CSi (P-6m2, No. 187) | r²SCAN (remark: doubtful: it includes the strain energy of another functional's geometry) | relative total energy (R3m phase taken as zero) 1478 meV per atom